DFT results

Formula	Symmetry	System	Method	Remark	Result
cubic spinel CuCr2O4	-	-	DFT (PBE)	doubtful	N(E) within ~0.4 eV of EF 0.514 states/eV per atom; spin polarization near EF 98.71 %
Ni2TeCS2	P21	+0.5% biaxial strain in the (001) plane	DFT (PBE)	-	N(E) within ~0.4 eV of EF 0.555 states/eV per atom; elastic strain energy 0.304 meV/atom; half-trace of the in-plane stress tensor (compression negative) 0.690 GPa